When CsK2InCl4 [P2/m] (on the lattice of RbK2InCl4) is calculated with HSE06, the lowest optical-branch frequency at the BZ center (negative for an imaginary mode) is 19.60 cm^-1.